Calculated properties

Calculations on wurtzite AlN with Mg on 12.5% of the cation sites and Sn on 12.5% of the cation sites (stress-free, one quasi-random Al36Mg6Sn6N48 cell) with LDA yield a clamped static relative permittivity perpendicular to the c axis of 8.84 and a static dielectric constant parallel to c at constant strain, ε_∥^S of 10.62. With GGA-PBEsol, we obtain for wurtzite AlN with Si on 4.17% of the cation sites and C on 4.17% of the anion sites (stress-free, one quasi-random Al46Si2C2N46 cell) a clamped static relative permittivity perpendicular to the c axis of 8.44 and a static dielectric constant parallel to c at constant strain, ε_∥^S of 10.06. Calculations on wurtzite Al0.67Sc0.33N with B on 16.7% of the cation sites ((0001) film at +2% biaxial strain, one quasi-random Al24Sc16B8N48 cell) with GGA-PBEsol (remark: not checked against measurements) yield a clamped static relative permittivity perpendicular to the c axis of 11.96 and a static dielectric constant parallel to c at constant strain, ε_∥^S of 20.28. Calculations on wurtzite AlN with As on 8.33% of the anion sites (stress-free, Al48N44As4 cell) with LDA yield a clamped static relative permittivity perpendicular to the c axis of 9.05 and a static dielectric constant parallel to c at constant strain, ε_∥^S of 11.41. Calculations on wurtzite AlN with Zn on 8.33% of the cation sites and Si on 8.33% of the cation sites ((0001) film at -1% biaxial strain, one quasi-random Al40Zn4Si4N48 cell) with LDA (remark: not checked against measurements) yield a clamped static relative permittivity perpendicular to the c axis of 8.29 and a static dielectric constant parallel to c at constant strain, ε_∥^S of 9.74. Calculations on wurtzite GaN doped with 33.3% Sc on the cation sites ((0001) film at 0% biaxial strain, one quasi-random Ga32Sc16N48 cell) with r2SCAN+rVV10 (remark: not checked against measurements) yield a clamped static relative permittivity perpendicular to the c axis of 10.64 and a static dielectric constant parallel to c at constant strain, ε_∥^S of 13.15. Calculations on wurtzite AlN doped with 16.7% Lu on the cation sites ((0001) film at -2% biaxial strain, one quasi-random Al40Lu8N48 cell) with r²SCAN (remark: not checked against measurements) yield a clamped static relative permittivity perpendicular to the c axis of 8.39 and a static dielectric constant parallel to c at constant strain, ε_∥^S of 10.09. Calculations on Hf-doped wurtzite AlN with Hf on 6.25% of cation sites and charge-compensating vacancies on 2.08% of cation sites ((0001) film at +1% biaxial strain, one quasi-random Al44Hf3N48 cell) with LDA (remark: not checked against measurements) yield a clamped static relative permittivity perpendicular to the c axis of 8.73 and a static dielectric constant parallel to c at constant strain, ε_∥^S of 10.82. Calculations on wurtzite Al0.75Sc0.25N doped with 16.7% La on the cation sites ((0001) film at +1% biaxial strain, one quasi-random Al28Sc12La8N48 cell) with GGA-PBEsol (remark: not checked against measurements) yield a clamped static relative permittivity perpendicular to the c axis of 13.52 and a static dielectric constant parallel to c at constant strain, ε_∥^S of 17.58. Calculations on wurtzite GaN doped with 33.3% In on the cation sites ((0001) film at -1% biaxial strain, one quasi-random Ga32In16N48 cell) with r2SCAN+rVV10 (remark: not checked against measurements) yield a clamped static relative permittivity perpendicular to the c axis of 10.41 and a static dielectric constant parallel to c at constant strain, ε_∥^S of 11.68. With r2SCAN+rVV10, we obtain for hexagonal wurtzite ZnO containing magnesium on 50% of cation sites, arranged as whole columns along [0001] (stress-free, Zn24Mg24O48 cell) (remark: not checked against measurements) a clamped static relative permittivity perpendicular to the c axis of 6.68 and a static dielectric constant parallel to c at constant strain, ε_∥^S of 7.67. Calculations on wurtzite GaN co-doped with Mg on 8.33% of cation sites and O on 8.33% of anion sites (stress-free, one quasi-random Ga44Mg4N44O4 cell) with HSE (remark: not checked against measurements) yield a clamped static relative permittivity perpendicular to the c axis of 9.12 and a static dielectric constant parallel to c at constant strain, ε_∥^S of 10.32.